DFT results

Calculations on NHNH* → NHN* + H* on Ru(0001) with RPBE//rev-vdW-DF2 (remark: not checked against measurements) yield a reaction energy (each species adsorbed separately) of -0.17 eV.